Formula, Space group, Theory, Computed band gap Eg [eV]
hexagonal La3MgAlS7, #173, HSE06, 3.37
Ca16RuSi7O32, Cm, r²SCAN0, 3.66